| formula | space group | theory | result |
|---|---|---|---|
| TiNiSi | F-43m | r²SCAN | nearest neighbours (Ni–Si) 2.40 Å; nearest neighbours (Ti–Ni) 2.40 Å |
| C₂Ge₂HfZr₃ | P3m1, trigonal | r²SCAN | nearest neighbours (Hf–C) 2.27 Å; nearest neighbours (Zr–C) 2.31 Å; nearest neighbours (Hf–Ge) 2.86 Å; nearest neighbours (Zr–Ge) 2.88 Å |
| Al₅Cu₄Fe | P4/mmm, tetragonal | r²SCAN | nearest neighbours (Fe–Al) 2.47 Å; nearest neighbours (Cu–Al) 2.54 Å |
| HfP₃Y₂ | I4/mmm, tetragonal | r²SCAN | nearest neighbours (Hf–P) 2.64 Å; nearest neighbours (Y–P) 2.75 Å |
| C₁₂H₁₀Cl₃N₂Sb | P1̄, triclinic | r2SCAN+rVV10 | nearest neighbours (H–C) 1.08 Å; nearest neighbours (N–C) 1.34 Å; nearest neighbours (C–C) 1.35 Å; nearest neighbours (N–Sb) 2.37 Å; nearest neighbours (Sb–Cl) 2.44 Å; nearest neighbours (H–Cl) 2.58 Å |
| Ge₂LaZn₃ | C2/m, monoclinic | r²SCAN | nearest neighbours (Zn–Ge) 2.54 Å; nearest neighbours (La–Ge) 3.12 Å |
| InPS₄ | P4̄2c, tetragonal | r2SCAN+rVV10 | nearest neighbours (P–S) 2.07 Å; nearest neighbours (In–S) 2.48 Å |
| GePZn | C2/m, monoclinic | r²SCAN | nearest neighbours (P–P) 2.21 Å; nearest neighbours (Zn–P) 2.35 Å; nearest neighbours (Ge–P) 2.36 Å |